Simulation summary

| Compound | Space group | Case | Method | Remark | Result |
|---|---|---|---|---|---|
| Ru2CoNi2Al3 | R3m, rhombohedral | neutral Ru vacancy defect (8-fold site), 32-atom cell, from the pure elements | DFT (r2SCAN) | - | formation energy 1.0 eV |
| NbRu2Al (110) | P4/mmm, tetragonal | 6.5 Å film | r2SCAN+rVV10 | - | E_vac − E_F 4.7 eV |
| L12 TiAl3 | - | Cr dopant on a Ti site, 1 in 8 | DFT (r2SCAN) | - | electronic density of states near the Fermi level (within about 0.4 eV) 0.479 states/eV per atom; electron spin polarization in an energy window around E_F 3.26 %; total magnetization of the cell 4.189 μB; maximum site-projected spin moment 3.230 μB |
| Ti4C | R-3m | (10-11) surface, 7.7 Å film | vdW-DF-cx | - | electronic density of states near the Fermi level (within about 0.2 eV) 1.085 states/eV per atom |
| V2AuS4 (110) | Imm2, orthorhombic | 15.3 Å film | hybrid DFT (HSE06) | - | electronic density of states near the Fermi level (within about 0.2 eV) 0.191 states/eV per atom |
| Zr3Nb2MoN6 | P-6m2, hexagonal | - | PET-OMAD-S (machine-learned potential) | - | bulk modulus B 266 GPa |
| Fe6IrGa | R-3m, rhombohedral | Cd dopant on a Ga site, 1 in 4 | DFT-PBEsol | - | lattice parameter along the a axis 4.089 Å; c 19.96 Å; average bond length at the dopant site (8 nearest neighbors) 2.562 Å; ΔV/V (per-atom volumes) 1.657 % |
| Cs2PdTe2 | Immm, orthorhombic | - | HISS | - | theoretical electronic band gap 1.5 eV |
| Co3PdNi2 | P-6m2, hexagonal | - | hybrid DFT (HSE06) | - | electronic density of states near the Fermi level (within about 0.2 eV) 0.449 states/eV per atom; electron spin polarization in an energy window around E_F -52.57 %; maximum site-projected spin moment 2.178 μB |
| CoMg7Zn | P-6, hexagonal | - | DFT (r2SCAN) | - | average volume per atom 19 A^3/atom |
| Ti8AlC4 | C2/m, monoclinic | neutral Al-on-C antisite, 26-atom cell, from the pure elements | PET-OMAD-S (machine-learned potential) | - | formation energy 5.3 eV |
| Ru4SbAs3S4 | P1, triclinic | - | PET-OMAD-S (machine-learned potential) | - | enthalpy of formation -0.5 eV atom⁻¹ |
| Mg2RuH4 | Cmcm, orthorhombic | Na dopant on a Mg site, 1 in 16 | SOGGA | doubtful: it includes the strain energy of another functional's geometry | substitution energy E_sub 1.6 eV |
| Mg2VO4 | Fd-3m, cubic | Pd dopant on a Mg site, 1 in 16 | DFT (r2SCAN) | - | lattice parameter along the a axis 8.353 Å; average bond length at the dopant site (6 nearest neighbors) 2.264 Å; ΔV/V (per-atom volumes) 0.918 % |
| VHf3NbC5 (010) | Imm2, orthorhombic | 9.0 Å film | DFT (r2SCAN) | - | theoretical electronic band gap 0.0 eV |
| Ce4CuPt3In2 | Amm2, orthorhombic | - | PET-OMat-S (machine-learned potential) | - | S-wave velocity of the polycrystalline material 1.806 km/s; Θ_D (elastic) 211.4 K |
| stannite-type Cu2CdSnS4 | - | Er dopant on a Sn site, 1 in 4 | DFT-PBEsol | - | lattice parameter along the a axis 5.517 Å; c 10.97 Å; average bond length at the dopant site (4 nearest neighbors) 2.570 Å; ΔV/V (per-atom volumes) 0.792 % |
| Er2Ru3AuSn2 | P-4m2, tetragonal | - | PET-OMat-S (machine-learned potential) | - | bulk modulus B 135 GPa |
| Li2ZnSiSeSTe2 | P1 | - | PET-MAD-S 1.6+D3(BJ) (machine-learned potential) | - | enthalpy of formation -0.9 eV atom⁻¹ |
| Ga3Al2N2P3 | I-4m2, tetragonal | - | DFT (r2SCAN) | - | enthalpy of formation -0.6 eV atom⁻¹ |
| Cu3AsS4 | Pmn21 | - | DFT-PBEsol | - | electronic density of states near the Fermi level (within about 0.4 eV) 0.211 states/eV per atom |
| Pt4NiPd3Au4Ga4 | I4mm, tetragonal | - | PET-OMat-S (machine-learned potential) | - | arithmetic mean of the Voigt and Reuss shear moduli 39.35 GPa; E_VRH 109.0 GPa; highest Γ-point phonon frequency of the simulation cell 241.1 1/cm; mixing energy relative to PtPdAuGa and PtNiAuGa in the P4mm structure 9.263 meV atom⁻¹; ν_VRH 0.386; polycrystalline longitudinal sound velocity 3.767 km/s |
| Cs3Rb2AuBi2 | R-3m | (10-10) surface, 9.1 Å film | r2SCAN+D4 | - | E_surf 0.3 J m-2 |
| BaVNiP2 | I-4m2 | (100) surface, 5.8 Å film | DFT-PBEsol | - | electronic density of states near the Fermi level (within about 0.2 eV) 0.609 states/eV per atom; electron spin polarization in an energy window around E_F 27.60 %; maximum site-projected spin moment 1.529 μB |